| crystal | symmetry | functional | bulk elastic modulus [GPa] |
|---|---|---|---|
| Cr2MnFeAl2 | P4mm | r2SCAN | 98 |